| Formula | Symmetry | Method | Result |
|---|---|---|---|
| AgCu2ZrCl8 | P-1 | HSE06 | largest absolute integrated magnetization in any Cu atomic sphere 0.35 μ_B |
| V4Zr2Ge3C3 | C2/c | r²SCAN | average QTAIM charge of Zr 1.69 e; average QTAIM charge of V 1.25 e; average QTAIM charge of Ge -0.91 e; average QTAIM charge of C -1.89 e |
| Ti2At3Cl3 | P-62m | r2SCAN+rVV10 | energy separation to the next valence band of the same spin 0.00 eV |
| Ba6Ga2I3Br | C2/m | r2SCAN+rVV10 | Vzz at the Ga nucleus 5.91 ×10²¹ V/m²; ηQ(Ga) 0.82; magnitude of the Ga quadrupole coupling constant 24.4 MHz; highest ν_NQR(Ga) 13.5 MHz; Vzz at the Br nucleus 3.65 ×10²¹ V/m²; ηQ(Br) 0.13 |
| Mg2AgGa3 | Pmm2 | r²SCAN | Ga–Ga nearest-neighbor distance 2.54 angstrom; Ag–Ga nearest-neighbor distance 2.58 angstrom; Mg–Ag nearest-neighbor distance 2.93 angstrom; Mg–Ga nearest-neighbor distance 2.95 angstrom |
| CoPrSi | P4/nmm | r²SCAN | L* 75; CIE 1976 a* coordinate -4; CIE b* 10; C*ab 11 |
| CaIn6Sn | P4/mmm | r²SCAN | unscreened Drude plasma energy 6.63 eV; lowest unscreened intraband plasma energy over electric-field directions 6.50 eV; lowest plasmon energy 11.39 eV; plasmonic quality factor −ε1/ε2 at 633 nm 1.4; percentage of solar radiation absorbed by an opaque slab 16 %; luminous transmittance of a 10 nm thick film 15 % |
| AlCuSrTe3 | P2_1/m | r2SCAN+rVV10 | centre of gravity of the occupied Te 5p states with respect to the top of the valence band -3.05 eV |